Simulation summary

formula, space group, case, theory, remark, result
gaseous SnH2(NMe2)2, -, name: bis(dimethylamido)dihydridotin, ωB97M-V without VV10//ωB97X-D3(BJ), -, net dipole moment 0.40 D
Ruddlesden-Popper Sr5Ti4O13, -, "(001) film at -0.5% biaxial strain, space group Ccce, the ideal Ruddlesden-Popper cell's axes a ≤ b, single domain at 0 K and fixed strain", r2SCAN+rVV10 with PBEsol's Born charges and ε∞, this method missed its lab check, secant permittivity along the film normal between ±1 MV/cm 51.8; through-thickness polarization induced by a 1 MV/cm field 4.50 μC/cm2; stored energy density at an out-of-plane field of 1 MV/cm 2.24 J/cm³
Al3N4Y, Cm, "W at the Y position (WY), alloy with ordered site occupancies", DFT-HSE06, -, highest stable defect charge state 3 e; lower end of the stable charge-state range 0.00 e
H adatom on Co/Si-terminated CoSi(100) at an initial Si adatom coverage of 12.8 nm⁻², -, surface cell area 1.56 nm², rev-vdW-DF2, this method missed its lab check on clean surfaces; the clean surface's cell may differ in width, change in adsorption energy relative to the clean surface (positive = weaker binding) -0.35 eV
beta-trisilicon tetranitride, P63/m, "P at the N position (PN), 6h N site, charge +1, 1 unpaired electron", DFT-r2SCAN, -, smallest eigenvalue of the on-site force-constant matrix of P 2.2 eV/Å²; intermediate principal value of the onsite force-constant tensor Φii of the phosphorus atom 29.9 eV/Å²; on-site spring constant k_max of phosphorus in the direction of greatest stiffness 34.9 eV/Å²
amorphous indium zinc oxide with an atomic In:Zn ratio of 5:1, -, "O atom (bonded to 4 In; 3.99 Å from the defect) at an O vacancy holding one H (charge +1; as H on metal; the missing O was bonded to 4 In; nearest metals In at 2.2 Å, In at 2.3 Å, In at 2.5 Å, In at 2.7 Å and Zn at 2.9 Å)", HSE06 on r2SCAN geometries, such values missed their lab check; a learned potential made the glass, NQCC C_Q for ¹⁷O 1.58 MHz
gaseous GaCpMe⁺, -, cation of: (cyclopentadienyl)(methyl)gallium, ωB97M-V//ωB97X-D3(BJ), -, ground-state 2S + 1 value 1
In_2 on clean Ti-terminated TiN(111), -, "most stable structure located, not reacted with the substrate", RPBE, the same calculation in r2SCAN+rVV10 missed its lab check; the slab's magnetism may be an artefact, "cohesive energy per atom of the adsorbed cluster, including its bonding to the surface, vs. free atoms (positive = bound) 2.64 eV"